Calculations on NaTlRe2O8 (P-3m1) with r2SCAN+rVV10 yield a lowest zone-centre optical mode frequency of 26 cm^-1 and a frequency of the highest optical mode at the Γ point (LO–TO splitting included) of 1014 cm^-1.
Calculations on quartz-type aluminum orthoarsenate with r²SCAN yield a κ$_{L}$ along the highest-κ direction at room temperature (r2SCAN, BTE) of 7.00 W/(m·K), a Λ$_{50}$ at room temperature (phonon BTE, r2SCAN) of 33.0 nm, a lattice contribution to the thermal conductivity at room temperature (directional average, single isotope per element, r2SCAN + BTE) of 4.65 W/(m·K) and a proportion of heat-carrying phonon scattering due to four-phonon interactions in an r2SCAN BTE calculation at room temperature of 29 %.
With r²SCAN, we obtain for LuZrTc4 (F-43m) a theoretical density of 10.52 g/cm^3, a formation energy with respect to competing phases of 29 meV atom⁻¹, a cohesive energy of 6.13 eV atom⁻¹ and a DOS(E$_{F}$) of 1.14 per eV per atom.
With DFT-LDA, we obtain for Sc2In3 (P4/m) a net magnetization of 0.0 μB per atom.